Computed values

conversion of aqueous [Zn(H2O)6]²⁺ to [Zn(C7H5O2)(H2O)5]⁺ by uptake of C7H5O2⁻ and loss of H2O, ligand, in any protonation state: benzoate | r2SCAN-D4/SMD//B3LYP-D4 with no outer waters (remark: the same calculation in ωB97M-V/SMD missed its lab check; the method's mean absolute error on like measurements is 8.8 log units) | log₁₀ K_bind (25 °C): 7.0
2×1-reconstructed Si(100) with both atoms of each dimer terminated by one H apiece, tetrakis(dimethylamido)hafnium adsorbed on a full inhibitor layer of butylphosphonic acid (bound by BuPO3H2 + H* → PC4H10O3* + H2; 5.1 per nm²), less one molecule per cell,, 1.18 nm² cell | r2SCAN+rVV10 | smallest separation between an Hf atom of the molecule and an H atom of an inhibitor: 3.15 angstrom | precursor Hf height above the top non-hydrogen atom of the undisturbed layer: 2.0 angstrom
gaseous Mg(OAc), name: (acetato)magnesium | ωB97M-V without VV10//ωB97X-D3(BJ) | permanent dipole moment: 0.48 D
low-cristobalite SiO2(101) (single-silanol coverage: 4.9 nm⁻²), band of the bend of OH bonded to Si (mixed with the bend of CH bonded to two C and Hf; the higher in wavenumber of 2 such; one mode per cell) at the reacting site after the step O-H* + Hf(MeCp)2Me(OMe) → O-Hf(MeCp)2(OMe)* + CH4, 1.6 nm² cell | rev-vdW-DF2 (remark: such values missed their lab check in r2SCAN+rVV10; the product may have lower forms) | harmonic vibrational frequency: 1042 cm-1
a-InGaZnO4 at a low density of 5.53 g/cm³, Zn atom (neighbours O at 1.92, 1.93, 1.99 and 2.01 Å; nearest metal Zn at 3.00 Å; 4.71 Å from the defect) at an O vacancy holding one H (charge 0; as H on metal; the missing O was bonded to 3 In and 1 Ga; nearest metals Ga at 1.9 Å, In at 2.3 Å, In at 2.5 Å, In at 2.8 Å and In at 2.9 Å) | DFT-r2SCAN (remark: a learned potential made the glass; this form is never the stable one in HSE06) | s-orbital spin population in the atom's PAW sphere: -0.001 electrons | spin-up minus spin-down p occupancy of the atom's PAW sphere: -0.002 electrons | atomic d spin population ρd within the PAW radius: 0.002 electrons
bare Mo(110) surface, reaction Ru(EtCp)2 → C14H17Ru* + H* (by C-H scission; Ru(EtCp)2 = bis(ethylcyclopentadienyl)ruthenium) at a full inhibitor layer of (dimethylamino)trimethylsilane (bound by SiMe3(NMe2) → SiC5H14N* + ½ H2; 2.0 per nm²), 1.54 nm² cell | r2SCAN+rVV10 (remark: the inhibitors move aside, over an unknown barrier) | C–H distance of the forming or breaking bond in the activated complex: 1.47 angstrom | H–Mo distance of the forming or breaking bond in the activated complex: 1.86 angstrom | C–Mo distance of the forming or breaking bond in the activated complex: 2.34 angstrom
a-InZnO (In:Zn = 1:1), Zn atom (bonded to 5 O at 1.93 to 2.41 Å), defect-free, quenched sample 1 | LAK on r2SCAN geometries (remark: such values missed their lab check; a learned potential made the glass) | ⁶⁷Zn quadrupolar coupling constant C_Q: 22.2 MHz
chlorinated monoclinic HfO2(-111), with 9.2 Cl per nm², reaction Hf(C2H5)3* + Cl* + C2H6(g) → Hf(C2H5)4* + HCl(g) at a top Hf atom (originally bonded to 4 O and 3 Cl), 1.31 nm² cell | ωB97M-V//r2SCAN+rVV10 (remark: not checked against measurements; includes the strain of a crowded layer; may include a rearrangement of the surface) | ligand uptake energy (negative = exothermic): 2.64 eV
bare W(110) surface, reaction Hf(NMe2)4 → Hf(NMe2)3* + NMe2* (Hf(NMe2)4 = tetrakis(dimethylamido)hafnium) at a full inhibitor layer of butylphosphonic acid (bound by BuPO3H2 → PC4H10O3* + ½ H2; 5.4 per nm²), less one molecule per cell,, 1.48 nm² cell | optB88-vdW//r2SCAN+rVV10 (remark: not checked against measurements; from a constrained structure, not a true saddle; the inhibitors move aside, over an unknown barrier; the reference layer relaxed to a lower form) | apparent barrier (transition state vs. separated reactants): 7.84 eV | activation barrier from the adsorbed state: 8.74 eV | ΔE‡ shift of the TS level by the inhibitor (inhibited − uninhibited, best site on each): 10.80 eV
O vacancy with 2 added F atoms near the amorphous SiO2/amorphous InGaZnO4 interface, 2.2 Å into the amorphous InGaZnO4 from interface 1 | DFT-r2SCAN (remark: one site in one model; shallow levels aren't counted) | lowest-formation-energy charge state across the whole amorphous InGaZnO4 band gap: 0.00 e
amorphous In-Ga-Zn-O (In:Ga:Zn = 2:2:1), O atom (of a hydroxyl; neighbours Ga at 2.01 Å (which has 5 O), In at 2.21 Å (7 O), In at 2.46 Å (6 O); H at 0.971 Å; 0.97 Å from the defect) at interstitial H (charge -1; as a hydroxyl; nearest metals Ga at 2.7 Å, Zn at 2.7 Å, In at 2.9 Å, In at 2.9 Å and In at 3.1 Å) | HSE06 ΔSCF on r2SCAN geometries (remark: a learned potential made the glass; metals trap two of the electrons, and in HSE06 such forms are almost never as stable as charge +1; without the cell's charged background, about 0.2 eV higher per unit of positive charge) | EB(O 1s) − ⟨EB(O 1s, defect-free film)⟩: 0.85 eV
ZrO2:Al (Pca2₁, 6.25% cation-site substitution, 1.56% of O sites vacant for charge balance), (001) film at +1% biaxial strain, one quasi-random Zr30Al2O63 cell | DFT (LDA) (remark: not checked against measurements) | direction-averaged clamped-strain static permittivity: 30.2 | out-of-plane static dielectric constant at fixed strain: 39.4 | one third of the trace of the optical dielectric tensor: 5.37 | εaa(0) at fixed strain, a being the long axis: 21.7 | static relative permittivity εr along the b axis at constant strain: 29.5 | εcc(0) at fixed strain, c being the polar axis: 39.4
bare C54-TiSi2(001), Cl atom (bonded to B, and to Ti of the surface; one of 3 alike) of intact adsorbed BCl3, coverage 0.64 per nm² | PBEsol ΔSCF on r2SCAN+rVV10 geometries (remark: its lab check passed, but had no case like this; the thin slab distorts; the surface is metastable, as it has a lower form) | binding energy Eb of the chlorine 2p3/2 level with respect to the Fermi energy after calibration to one experimental line: 199.98 eV
amorphous In-Ga-Zn-O (In:Ga:Zn = 1:1:4), O atom (neighbours Ga at 1.84 Å (which has 3 O), Ga at 1.86 Å (4 O), Zn at 2.03 Å (4 O); 2.85 Å from the defect) at an O vacancy (charge +1; the missing O was bonded to 2 Ga and 2 Zn; nearest metals Ga at 1.8 Å, Ga at 1.9 Å, Zn at 2.5 Å, Zn at 2.7 Å and Zn at 3.3 Å) | HSE06 on r2SCAN geometries (remark: a learned potential made the glass; it may ionize in a larger cell; this form is never the stable one in HSE06) | s-orbital spin population in the atom's PAW sphere: 0.006 electrons | spin-up minus spin-down p occupancy of the atom's PAW sphere: 0.037 electrons
ruthenium (10-11) substrate carrying an adsorbed layer of atomic hydrogen, 0.93 nm² cell | rev-vdW-DF2 | work function of the adsorbate-covered surface at 1.1 per nm²: 5.21 eV | average Bader charge per adsorbate at a coverage of 1.1 nm⁻²: -0.26 e | work function of the adsorbate-covered surface at 4.3 per nm²: 5.23 eV | average Bader charge per adsorbate at a coverage of 4.3 nm⁻²: -0.26 e | work function of the adsorbate-covered surface at 7.6 per nm²: 5.23 eV | average Bader charge per adsorbate at a coverage of 7.6 nm⁻²: -0.24 e
wurtzite Al0.75Sc0.25N co-doped with Zn (2.08% of cation sites) and Zr (2.08% of cation sites), stress-free, one quasi-random Al34Sc12ZrZnN48 cell | DFT-HSE06 | longitudinal acoustic velocity along c (open circuit): 9.12 km s⁻¹
reactant complex of the gas-phase addition MoO2(acac)2 + HCl → MoO(acac)2(OH)Cl, singlet; acac: acetylacetonate | r2SCAN-D4//ωB97X-D3(BJ) (remark: not checked against measurements) | enthalpy relative to the separated reactants at 298 K: -34.3 kJ mol⁻¹
L12 Al3Sc (Pm-3m), substitutional Ni impurity at the Sc site | RPBE (remark: not checked against measurements) | Ω_rel: -4.5 Å^3 | biaxial strain coefficient of the defect formation energy ((001) plane, tensile positive), lowest value over all orientations: 15 meV/% | biaxial strain coefficient of the defect formation energy ((001) plane, tensile positive), highest value over all orientations: 79 meV/% | strain derivative of the defect formation energy for uniaxial stress along [100] (tensile strain positive), minimum over defect orientations: -20 meV/% | strain derivative of the defect formation energy for uniaxial stress along [100] (tensile strain positive), maximum over defect orientations: 33 meV/%
hydroxylated monoclinic ZrO2(-111) with 4.5 bridging OH nm⁻², reaction Ru(tmm)(CO)3 → Ru(tmm)(CO)2* + CO (Ru(tmm)(CO)3 = tricarbonyl(trimethylenemethane)ruthenium) at a full inhibitor layer of aniline (bound by aniline + OH* → C6H6N* + H2O; 2.3 per nm²), less one molecule per cell,, 1.33 nm² cell, gas at 10 Pa | transition-state theory on r2SCAN+rVV10 (remark: not checked against measurements; an unconfirmed saddle; with estimated vibrations) | Arrhenius activation energy for reaction from the adsorbed state (250 °C): 1.90 eV | log10 of the forward prefactor in s⁻¹ at 250 °C, with the adsorbed state as the initial state: 13.1 | log k (base 10, k in s⁻¹) for the surface reaction from the adsorbed state at 250 °C: -5.3 | base-10 logarithm of the reverse rate coefficient in s⁻¹ at 250 °C: 7.3 | log10 of the reaction probability at 250 °C: -13.1
Ge–Ge bond oxidation in GeF3-GeH3 (a germanium cluster model) by H2O2 in aqueous solution, 3 further explicit waters, etchant at 1 mol/L, multistep oxidation | LC-ωPBE-D3(BJ)/SMD//B3LYP-D4 (remark: this method missed its lab check) | Gibbs free energy of the reactant complex relative to the separated reactants at 25 °C: 29.3 kJ mol⁻¹ | G(TS1) − G(separated reactants) for Ge–O formation, Ge–Ge cleavage and H transfer at 25 °C: 42.1 kJ mol⁻¹ | Gibbs energy of the first intermediate relative to the separated reactants (with the bond broken and nothing in its place, 25 °C): 39.3 kJ/mol | G_IM2 − ΣG(isolated reactants) at 25 °C (bond-cleaved intermediate with the vacated site unoccupied): 45.1 kJ mol⁻¹ | Gibbs energy of the third intermediate relative to the separated reactants (with the bond broken and nothing in its place, 25 °C): 41.6 kJ/mol | Gibbs energy of the fourth transition state relative to the separated reactants (Ge-O forms, O-O breaks and H transfer, 25 °C): 120.6 kJ/mol
Si-terminated HfSi(210) slab with SiBr2I2 adsorbed (bulk axes b < c < a) | optB88-vdW//rev-vdW-DF2 (remark: the same calculation in rev-vdW-DF2 missed its lab check on binding energies; an adsorbate has partly split; some starts fell apart, so it may be short-lived) | ΔG_ads (harmonic approximation, 200 °C, 10 Pa): -2.02 eV | ΔG_ads (harmonic approximation, 300 °C, 10 Pa): -1.77 eV | ΔG_ads (harmonic approximation, 400 °C, 10 Pa): -1.51 eV
SiH2(NMe2)2 adsorbed on hydroxylated α-Al2O3(0001), with 15.3 bridging OH per nm², coverage 0.73 per nm², intact | HSE06-D3//r2SCAN+rVV10 (remark: not checked against measurements) | adsorption energy, defined as E(adsorbate/surface) − E(surface) − E(free adsorbate): -0.75 eV
aqueous Si–N hydrolysis of the Si(NH2)2(OH)-NHSiH3 cluster model of SiN_x with water as the attacking species, 3 further explicit waters, in pure water, associative path | DLPNO-CCSD(T)/CBS//B3LYP-D4 plus ωB97M-V/SMD solvation (remark: this method missed its lab check; ωB97M-V's Si-N barriers are far below those from measured etch rates) | Gibbs free energy barrier at 25 °C (largest rise from the reactants or any preceding minimum): 64.8 kJ mol⁻¹ | base-10 logarithm of the per-bond Eyring rate (s⁻¹) in neat water at 25 °C: 1.4
pristine (0001) facet of hexagonal-phase La2O3, Cl atom (in Cl3Hf; bonded to Hf, and to 2 La of the surface) of the adsorbed product of the step HfCl4 → HfCl3* + Cl*, coverage 0.83 per nm² | r2SCAN ΔSCF on r2SCAN+rVV10 geometries (remark: not checked against measurements; the product may have lower forms; a little less sure, as it converged slowly) | EB(Cl 2p3/2) − EB(Cl 2p3/2, Cl bonded to Hf in HfCl4 gas): -2.89 eV | electronic relaxation part of the chlorine 2p3/2 XPS shift, referenced to Cl attached to Hf in HfCl4 vapour: -1.24 eV
CCHCHCHC(a) → CHCHCHC(a) + C(a) on Rh(111) precovered with 6.0 × 10¹⁴ O atoms/cm², 1.01 nm² cell | rev-vdW-DF2 (remark: this method missed its lab check on clean surfaces' barriers) | barrier height from the adsorbed reactant to the transition state: 1.79 eV | activation barrier for the back reaction starting from separately adsorbed products: 0.74 eV | coverage-induced shift of the transition-state energy from its clean-surface value, both relative to the gas phase: 0.99 eV
gaseous Rh(SiH3)(CO)2, name: dicarbonyl(silyl)rhodium | ωB97M-V//ωB97X-D3(BJ) (remark: not checked against measurements) | first vertical ionization energy: 8.04 eV | IE_ad: 7.72 eV | vertical EA: 1.21 eV | adiabatic electron affinity: 1.50 eV | vertical photodetachment energy of the anion: 1.79 eV
gas-phase dissociative ionization e⁻ + MoCl5(SMe) → MoCl5⁺ + SMe + 2 e⁻ | ωB97M-V//ωB97X-D3(BJ) (remark: not checked against measurements; spin-contaminated) | thermodynamic energy threshold E_thr at 0 K: 10.18 eV
(0001)-oriented β-Si3N4 covered by NH2 and NH species at respective areal densities of 6.0 and 6.0 per nm², etch step (*N)2SiF2 + H2S(g) → (*N)SiF2(SH) + *NH (H2S breaking the Si-N back bond; once the site has reacted with 1 HF; the site also has a dative bond to *NH2), 1.50 nm² cell | RPBE//r2SCAN+rVV10 (remark: not checked against measurements) | energy of adsorption before reaction (negative = favourable): -0.03 eV | ΔE_rxn from isolated reactants to product: 0.44 eV
gas-phase dissociative electron attachment e⁻ + C3F8 → i-C3F7 + F⁻, parent molecule: octafluoropropane | ωB97M-V//ωB97X-D3(BJ) (remark: not checked against measurements) | thermodynamic energy threshold E_thr at 0 K: 1.66 eV
amorphous SiO2 with one OH group to six Si (modelled as Si36O75H6), reaction Si-O + H2 → Si-H + H-O of one molecule with one Si-O bond, at one 1.62 Å bond picked as typical, with the attacked Si bonded to 4 O, and the leaving O to 2 Si at an angle of 131° to the bond | r2SCAN+rVV10 (remark: not checked against measurements; the glass is a bond-switching model) | insertion energy of the intact molecule from the gas phase to a site beside the bond in the empty glass: 0.44 eV
R3m InGaZnO4 with 11.1% of the Ga atoms replaced by Nb (1.4×10²¹ cm⁻³), crystal with Ga and Zn in separate layers, periodic array of neutral dopants, at the undoped r2SCAN lattice, site symmetry m, no spin-orbit coupling | DFT-r2SCAN (remark: not checked against measurements; another form is close in energy, and other methods may prefer it) | ΔE_VBM (doped minus undoped, host cores aligned): -0.059 eV | spectral weight retained by the valence band edge: 96 % | Nb share of the VB edge: 0.3 % | spin splitting at the top of the valence band (E_minority − E_majority): 0.008 eV | ΔEC on doping (host-core aligned): 0.051 eV | unfolded spectral weight of the conduction band minimum: 96 %
TS2 of the aqueous GeH3-SnH3 + H2O reaction (Ge–Sn cleavage, cluster model of GeSn), 3 further explicit waters, in pure water, direct path with no adduct; at this point: H transfer | B3LYP-D4/C-PCM | length of the Ge–Sn bond to the leaving group: 4.435 angstrom | magnitude of the imaginary frequency ν‡: 1268 cm-1